{"formula": "reduced-density amorphous InGaZnO4 (ρ = 4.75 g cm⁻³)", "case": "In atom (bonded to 5 O; 3.54 Å from the defect) at an O vacancy (charge +2; the missing O was bonded to 1 In and 3 Zn; nearest metals In at 2.0 Å, Zn at 2.0 Å, Zn at 2.3 Å, Zn at 3.1 Å and Zn at 3.2 Å)", "xc": "HSE06 on r2SCAN geometries", "remark": "such values missed their lab check, which had only other elements; a learned potential made the glass; the sign means little, as η is near 1", "¹¹⁵In quadrupolar coupling constant C_Q [MHz]": -226}
{"formula": "a-In2O3", "case": "In atom (bonded to 5 O; 3.05 Å from the defect) at interstitial H (charge +1; as a hydroxyl; nearest metals In at 2.7 Å, In at 2.7 Å, In at 2.8 Å, In at 3.1 Å and In at 3.3 Å)", "xc": "HSE06 on r2SCAN geometries", "remark": "such values missed their lab check, which had only other elements; a learned potential made the glass; includes a lasting rearrangement of the glass", "¹¹⁵In quadrupolar coupling constant C_Q [MHz]": -207}
{"formula": "amorphous In-Ga-Zn oxide (In:Ga:Zn = 2:1:1)", "case": "In atom (bonded to 5 O at 2.07 to 2.30 Å), defect-free, quenched sample 3", "xc": "r2SCAN", "remark": "such values missed their lab check, which had only other elements; a learned potential made the glass", "¹¹⁵In quadrupolar coupling constant C_Q [MHz]": -199, "quadrupolar asymmetry": 0.16}
{"formula": "amorphous oxide with a metal composition of In:Ga:Zn = 3:1:2", "case": "In atom (bonded to 6 O; to 5 O without the defect; 2.95 Å from the defect) at interstitial H (charge +1; as a hydroxyl; nearest metals Zn at 2.4 Å, In at 2.5 Å, Ga at 2.6 Å, Ga at 2.9 Å and In at 2.9 Å)", "xc": "LAK on r2SCAN geometries", "remark": "such values missed their lab check, which had only other elements; a learned potential made the glass; includes a lasting rearrangement of the glass", "¹¹⁵In quadrupolar coupling constant C_Q [MHz]": -341}